SiO2: α-quartz with 2 H added, in charge state +2, structure 2d3e32 / our DFT code (PBEsol) / energy relative to the starting structure: -0.19 eV
Br|Si4|Cl at −1% strain with 22×10¹² holes per cm² / VASP (PBE, rigid bands) / electric-field-induced change in Eg: -31 meV / gate bias: -2.14 V / capacitance-equivalent thickness (CET): 1.50 nm
monoclinic Nb2MoO6(SeO3)(SeO4) (C2, monoclinic) / HSE06+D3 / computed Eg: 4.10 eV
orthorhombic LuScAl2O6 (Pmn2_1, orthorhombic) / r2SCAN meta-GGA / self-trapping energy for holes: 0.47 eV / depth of the in-gap state of the self-trapped hole: 1.59 eV